HSE06 predicts that Au substituting for Hg (next to 1 Se and 3 Te) in Cd4Hg2Se3Te3 (P3m1) (1 in 6) (remark: doubtful: it includes the strain energy of another functional's geometry) has a ΔE$_{sub}$ of 0.85 eV. SOGGA gives the $\mathrm{S_{Ge}}$ defect (site 1 of 2) in 4H-germanium (1 of 32 replaced) (remark: doubtful: it includes the strain energy of another functional's geometry) a ΔE$_{sub}$ of 0.74 eV. MACE-MPA-0 (machine-learned potential) gives the $\mathrm{Ni_{Zn}}$ defect (site 1 of 4) in Ti$_3$NbZn$_8$ (P3m1) (1 of 24 replaced) a ΔE$_{sub}$ of -0.15 eV. vdW-DF3-opt1 predicts that the $\mathrm{As_{Te}}$ defect in MgHgTe$_2$ (I-42d) (1 of 20 replaced) (remark: doubtful: it includes the strain energy of another functional's geometry) has a ΔE$_{sub}$ of 1.32 eV. r²SCAN predicts that the $\mathrm{Al_{Zn}}$ defect (site 5 of 6) in Cd$_2$Zn$_6$S$_5$Te$_3$ (P3m1) (1 of 18 replaced) has a ΔE$_{sub}$ of 0.95 eV. r2SCAN+rVV10 gives the $\mathrm{Ni_{Pd}}$ defect in La$_2$PdGe$_2$ (C2/m) (1 of 6 replaced) (remark: doubtful: it includes the strain energy of another functional's geometry) a ΔE$_{sub}$ of 0.86 eV. PET-OMat-S (machine-learned potential) predicts that the $\mathrm{Ni_{Ru}}$ defect (8-fold site) in Y$_3$NbRu$_4$ (P4/mmm) (1 of 16 replaced) has a ΔE$_{sub}$ of -0.32 eV. HSE06 gives the $\mathrm{Ir_{Co}}$ defect in TaCoCuAl (F-43m) (1 of 8 replaced) a ΔE$_{sub}$ of -1.79 eV. r²SCAN gives the $\mathrm{Fe_{Ni}}$ defect in Rb$_2$Co$_2$NiS$_4$ (Fmmm) (1 of 4 replaced) a ΔE$_{sub}$ of 0.22 eV. PBEsol predicts that the $\mathrm{Re_{Ga}}$ defect in Heusler FeCo$_2$Ga (1 of 8 replaced) has a ΔE$_{sub}$ of 1.84 eV. HSE06 predicts that Ga substituting for In in Ba4ZnIn2 (I4/mmm) (1 in 8) has a ΔE$_{sub}$ of 0.27 eV. PBEsol predicts that the $\mathrm{Fe_{Ir}}$ defect in Ti$_3$IrO (I4/mcm) (1 of 8 replaced) has a ΔE$_{sub}$ of 1.47 eV. MACE-MPA-0 (machine-learned potential) predicts that the $\mathrm{Si_{Ga}}$ defect in Cu$_2$MnGaSe$_4$ (I-42m) (1 of 4 replaced) has a ΔE$_{sub}$ of 0.48 eV. r²SCAN gives Y substituting for V in VPt3 (Pm-3m) (1 in 8) a ΔE$_{sub}$ of -1.64 eV. r²SCAN gives the $\mathrm{Zn_{Si}}$ defect (6-fold site) in Nb$_{10}$Si$_7$ (P-31m) (1 of 14 replaced) a ΔE$_{sub}$ of 1.40 eV. r2SCAN+rVV10 gives the $\mathrm{Cl_{O}}$ defect in pyrite-type lead(IV) oxide (Pa-3) (1 of 16 replaced) a ΔE$_{sub}$ of 1.06 eV.